Computed values

[RPBE on rescaled rev-vdW-DF2 geometries] subsurface interstitial C under the Ni-terminated δ-Ni2Si(100) surface, cell axes with b < a < c, 1.9 C/nm², most stable site 2.15–4.3 Å below the surface (remark: the same calculation in rev-vdW-DF2 missed its lab check on pure metals): energy referenced to carbon adsorbed on the surface = 1.27 eV